{"compound": "Cr2CdC", "space_group": "R3m", "system": "on the lattice of Cr2AlC", "method": "MACE-MPA-0 (machine-learned potential)", "VRH shear modulus G [GPa]": 110.5, "modulus of elasticity (Hill average) [GPa]": 296.1, "C11 [GPa]": 441.7, "C12 [GPa]": 213.3, "C13 [GPa]": 253.1, "C33 [GPa]": 463.9}
{"compound": "GaPtMo", "space_group": "Cmmm", "system": "uniaxial [100] strain of +2%", "method": "r2SCAN+SOC", "theoretical E_g [eV]": 0.00}
{"compound": "Na₆AsPS₈", "space_group": "Pm", "system": "uniaxial [001] strain of -2%", "method": "SG4", "remark": "doubtful", "hole conductivity effective mass (directional harmonic mean) [m₀]": 2.771}
{"compound": "Ba6MgAu", "space_group": "I4/mmm", "method": "HSE06", "ΔE_f [eV per atom]": -0.15}
{"compound": "PbNi₅As", "space_group": "P4/mmm", "method": "r2SCAN", "V/N [A^3/atom]": 13.2}
{"compound": "PtTa₂SiGe", "space_group": "I4/m", "method": "PBEsol", "lowest optical phonon frequency at Γ (imaginary shown as negative) [cm⁻¹]": 49.92}
{"compound": "C₁₈H₈N₄Te₂", "space_group": "C2/m", "system": "at 1 GPa", "method": "rVV10", "V/N [A^3/atom]": 10.5}
{"compound": "Si4Ge3Sn", "space_group": "Cmm2", "method": "r2SCAN", "median optical transition energy [eV]": 3.722}